DFT results

formula	system	method	result
layered hexagonal (held flat) GaN with Sr on 12.5% of the cation sites and Sn on 12.5% of the cation sites	stress-free, one quasi-random Ga36Sr6Sn6N48 cell	r2SCAN+rVV10	mean Ga charge state from Bader partitioning, positive for electron loss 1.65 e; mean Sn charge state from Bader partitioning, positive for electron loss 2.09 e; mean Sr charge state from Bader partitioning, positive for electron loss 1.43 e; mean N charge state from Bader partitioning, positive for electron loss -1.68 e
layered hexagonal GaN alloyed with Ca and Hf (16.7% and 16.7% of the cation sublattice, respectively), flat layers imposed	clamped to the wurtzite phase's (0001) plane at -2% biaxial strain, one quasi-random Ga32Ca8Hf8N48 cell	r2SCAN+rVV10	mean Ga charge state from Bader partitioning, positive for electron loss 1.62 e; mean Ca charge state from Bader partitioning, positive for electron loss 1.42 e; mean Hf charge state from Bader partitioning, positive for electron loss 2.36 e; mean N charge state from Bader partitioning, positive for electron loss -1.71 e
zinc blende GaN co-doped with 4.17% Li and 8.33% Si on the cation sites	stress-free, one quasi-random Ga42Si4Li2N48 cell	r2SCAN+rVV10	mean Ga charge state from Bader partitioning, positive for electron loss 1.65 e; mean Li charge state from Bader partitioning, positive for electron loss 0.87 e; mean Si charge state from Bader partitioning, positive for electron loss 3.14 e; mean N charge state from Bader partitioning, positive for electron loss -1.74 e
layered hexagonal (held flat) GaN with Be on 25% of the cation sites and Sn on 25% of the cation sites	stress-free, one quasi-random Ga24Be12Sn12N48 cell	r2SCAN+rVV10	mean Ga charge state from Bader partitioning, positive for electron loss 1.67 e; mean Be charge state from Bader partitioning, positive for electron loss 1.74 e; mean Sn charge state from Bader partitioning, positive for electron loss 2.10 e; mean N charge state from Bader partitioning, positive for electron loss -1.79 e
zinc blende GaN co-doped with 4.17% Li and 4.17% Ta on the cation sites	stress-free, one quasi-random Ga44Li2Ta2N48 cell	r2SCAN+rVV10	mean Ga charge state from Bader partitioning, positive for electron loss 1.65 e; mean Ta charge state from Bader partitioning, positive for electron loss 2.50 e; mean Li charge state from Bader partitioning, positive for electron loss 0.87 e; mean N charge state from Bader partitioning, positive for electron loss -1.65 e
zinc blende GaN with P on 4.17% of the anion sites	stress-free, Ga48P2N46 cell	r2SCAN+rVV10	mean Ga charge state from Bader partitioning, positive for electron loss 1.62 e; mean P charge state from Bader partitioning, positive for electron loss -1.08 e; mean N charge state from Bader partitioning, positive for electron loss -1.65 e
layered hexagonal GaN alloyed with Be and Ge (8.33% and 8.33% of the cation sublattice, respectively), flat layers imposed	stress-free, one quasi-random Ga40Be4Ge4N48 cell	r2SCAN+rVV10	mean Ga charge state from Bader partitioning, positive for electron loss 1.70 e; mean Be charge state from Bader partitioning, positive for electron loss 1.74 e; mean Ge charge state from Bader partitioning, positive for electron loss 2.13 e; mean N charge state from Bader partitioning, positive for electron loss -1.74 e
layered hexagonal GaN alloyed with Sr and Hf (4.17% and 4.17% of the cation sublattice, respectively), flat layers imposed	stress-free, one quasi-random Ga44Sr2Hf2N48 cell	r2SCAN+rVV10	mean Ga charge state from Bader partitioning, positive for electron loss 1.69 e; mean Sr charge state from Bader partitioning, positive for electron loss 1.41 e; mean Hf charge state from Bader partitioning, positive for electron loss 2.39 e; mean N charge state from Bader partitioning, positive for electron loss -1.71 e